DFT results

SiGe4 (R3m); HSE06 (remark: doubtful: it includes the strain energy of another functional's geometry); formation energy 0.0 eV/atom
S4Se2V2Zr (P-3m1, No. 164); LDA; magnetization M 0.1 Bohr magnetons per atom
CaCl4 (P-1, No. 2), on the lattice of SrCl4; PBEsol; static dielectric constant κ 11
Au2Ag3 (Immm); SevenNet-l3i5 (machine-learned potential); formation energy 0.0 eV/atom